compound; system; theory; remark; result
glassy Ga2O3; "Ga atom (bonded to 5 O; 3.90 Å from the defect) at an O vacancy holding one H (charge -1; as H on metal; the missing O was bonded to 3 Ga; nearest metals Ga at 1.7 Å, Ga at 1.9 Å, Ga at 2.3 Å, Ga at 3.4 Å and Ga at 3.6 Å)"; HSE06 on r2SCAN geometries; "such values missed their lab check; a learned potential made the glass; metals trap two of the electrons, and in HSE06 such forms are almost never as stable as charge +1"; quadrupole coupling C_Q of ⁷¹Ga -25.1 MHz
low-density a-InGaZnO4 (ρ = 4.75 g/cm³); "Ga atom (bonded to 4 O; 3.81 Å from the defect) at interstitial H (charge -1; as a hydroxyl; nearest metals Zn at 2.4 Å, In at 2.7 Å, In at 2.8 Å, Zn at 2.9 Å and In at 2.9 Å)"; LAK on r2SCAN geometries; "such values missed their lab check; a learned potential made the glass; metals trap two of the electrons, and in HSE06 such forms are almost never as stable as charge +1; includes a lasting rearrangement of the glass"; quadrupole coupling C_Q of ⁷¹Ga 29.6 MHz
amorphous oxide of Ga and Zn in the atomic ratio 1:1; "Ga atom (bonded to 4 O; 3.78 Å from the defect) at an O vacancy holding one H (charge +1; as H on metal; the missing O was bonded to 1 Ga and 3 Zn; nearest metals Zn at 1.7 Å, Zn at 1.8 Å, Zn at 2.6 Å, Ga at 3.2 Å and Ga at 3.2 Å)"; LAK on r2SCAN geometries; "such values missed their lab check; a learned potential made the glass; includes a lasting rearrangement of the glass; the sign means little, as η is near 1"; quadrupole coupling C_Q of ⁷¹Ga 27.7 MHz
amorphous In-Ga-Zn oxide (In:Ga:Zn = 1:3:6); "Ga atom (bonded to 4 O; 2.45 Å from the defect) at interstitial H (charge -1; as a hydroxyl; nearest metals Zn at 2.3 Å, Zn at 2.4 Å, Ga at 2.4 Å, Zn at 2.7 Å and Zn at 2.9 Å)"; HSE06 on r2SCAN geometries; "such values missed their lab check; a learned potential made the glass; metals trap two of the electrons, and in HSE06 such forms are almost never as stable as charge +1; the sign means little, as η is near 1"; quadrupole coupling C_Q of ⁷¹Ga -13.4 MHz
amorphous In-Ga-Zn oxide (In:Ga:Zn = 1:3:2); "Ga atom (bonded to 4 O; 3.84 Å from the defect) at an O vacancy (charge +2; the missing O was bonded to 2 Ga and 1 Zn; nearest metals Ga at 2.3 Å, Zn at 2.7 Å, Ga at 3.2 Å, Ga at 3.4 Å and Zn at 3.5 Å)"; HSE06 on r2SCAN geometries; "such values missed their lab check; a learned potential made the glass"; quadrupole coupling C_Q of ⁷¹Ga -14.7 MHz
amorphous InGaZnO_x (In/Ga/Zn molar ratio 2/3/1); "Ga atom (bonded to 4 O; 3.07 Å from the defect) at interstitial H (charge +1; as a hydroxyl; nearest metals Ga at 2.4 Å, In at 2.6 Å, In at 2.9 Å, Zn at 3.0 Å and Ga at 3.1 Å)"; LAK on r2SCAN geometries; "such values missed their lab check; a learned potential made the glass; includes a lasting rearrangement of the glass"; quadrupole coupling C_Q of ⁷¹Ga -15.7 MHz
amorphous InGaZnO_x (In/Ga/Zn molar ratio 1/1/2); "Ga atom (bonded to 4 O; 3.25 Å from the defect) at an O vacancy holding one H (charge +1; as H on metal; the missing O was bonded to 1 In, 1 Ga and 1 Zn; nearest metals Ga at 1.6 Å, In at 2.1 Å, Zn at 2.4 Å, Zn at 3.2 Å and Zn at 3.3 Å)"; r²SCAN; "such values missed their lab check; a learned potential made the glass"; "quadrupole coupling C_Q of ⁷¹Ga -18.1 MHz; field-gradient asymmetry η 0.56"
amorphous oxide of In and Ga in the atomic ratio 1:5; "Ga atom (bonded to 4 O; 3.08 Å from the defect) at interstitial H (charge +1; as a hydroxyl; nearest metals Ga at 2.5 Å, Ga at 2.5 Å, Ga at 2.7 Å, Ga at 2.8 Å and Ga at 3.1 Å)"; r²SCAN; "such values missed their lab check; a learned potential made the glass"; "quadrupole coupling C_Q of ⁷¹Ga -15.7 MHz; field-gradient asymmetry η 0.62"
amorphous InGaZnO_x (In/Ga/Zn molar ratio 2/2/1); Ga atom (bonded to 4 O at 1.78 to 1.88 Å), undefected host, quenched structure no. 5; HSE06 on r2SCAN geometries; "such values missed their lab check; a learned potential made the glass"; quadrupole coupling C_Q of ⁷¹Ga 26.1 MHz
amorphous oxide of In and Ga in the atomic ratio 1:2; "Ga atom (bonded to 4 O; to 5 O without the defect; 3.70 Å from the defect) at interstitial H (charge -1; as H on metal; nearest metals In at 1.8 Å, Ga at 2.1 Å, Ga at 3.1 Å, Ga at 3.4 Å and Ga at 3.7 Å)"; LAK on r2SCAN geometries; "such values missed their lab check; a learned potential made the glass; usually not the lowest form at this charge"; quadrupole coupling C_Q of ⁷¹Ga -22.1 MHz
amorphous InGaZnO_x (In/Ga/Zn molar ratio 3/2/1); "Ga atom (bonded to 4 O; 3.75 Å from the defect) at an O vacancy holding one H (charge -1; as H on metal; the missing O was bonded to 2 In and 1 Zn; nearest metals In at 2.0 Å, Zn at 2.3 Å, In at 2.5 Å, Ga at 2.8 Å and Ga at 3.4 Å)"; LAK on r2SCAN geometries; "such values missed their lab check; a learned potential made the glass; it may ionize in a larger cell; metals trap two of the electrons, and in HSE06 such forms are almost never as stable as charge +1"; quadrupole coupling C_Q of ⁷¹Ga 29.4 MHz
amorphous InGaZnO_x (In/Ga/Zn molar ratio 1/4/1); "Ga atom (bonded to 4 O; to 5 O without the defect; 2.05 Å from the defect) at an O vacancy (charge +2; the missing O was bonded to 3 Ga; nearest metals Ga at 2.0 Å, Ga at 2.1 Å, Ga at 2.2 Å, Ga at 2.9 Å and Ga at 3.5 Å)"; HSE06 on r2SCAN geometries; "such values missed their lab check; a learned potential made the glass; includes a lasting rearrangement of the glass; the sign means little, as η is near 1"; quadrupole coupling C_Q of ⁷¹Ga 20.5 MHz